With an NMR calculation (GIPAW in PBEsol), we obtain for Sr2P2S6 in P2_1/c (element: P) a largest span of ³¹P's shielding of 28 ppm.